First-principles data

Neutral interstitial Se in 1T-titanium diselenide (titanium-rich, 27 atoms/cell) was studied in MACE-MPA-0 (machine-learned potential) (remark: doubtful: it includes the strain energy of another functional's geometry), where its defect formation enthalpy ΔHf equals 4.42 eV.
Within PBE, a neutral Cu vacancy in cupric oxide (space group P42/mmc) (oxygen-rich, 32 atoms/cell) is found to have a defect formation enthalpy ΔHf of 0.09 eV.
A neutral S vacancy (site 2 of 4) in WMoS2Se2 (space group P3m1) (36-atom cell, chemical potentials of the pure elements) was studied in PBE (remark: doubtful: it includes the strain energy of another functional's geometry), where its defect formation enthalpy ΔHf equals 2.96 eV.
Neutral interstitial S in Pb3Sn2S5 (space group C2/m) (30-atom cell, chemical potentials of the pure elements) was studied in PET-OMAD-S (machine-learned potential) (remark: doubtful), where its defect formation enthalpy ΔHf equals 1.27 eV.
A neutral Sn vacancy (site 4 of 4) in Sn4Ge2SeTe5 (space group P3m1) (36-atom cell, chemical potentials of the pure elements) was studied in PBE, where its defect formation enthalpy ΔHf equals 0.86 eV.
Within PBEsol, a neutral P interstitial in AlGa3PAs2Sb (space group P1) (32-atom cell, from the pure elements) is found to have a defect formation enthalpy ΔHf of 2.35 eV.
Within SCC-DFTB (tight binding), neutral interstitial Si in c-silicon (32-atom cell, chemical potentials of the pure elements) is found to have a defect formation enthalpy ΔHf of 6.74 eV.
Within r²SCAN, a neutral Mo vacancy (next to 4 Ir and 8 Mo) in Mo6IrCu (space group P4/mmm) (32-atom cell, from the pure elements) (remark: doubtful: it includes the strain energy of another functional's geometry) is found to have a defect formation enthalpy ΔHf of 2.41 eV.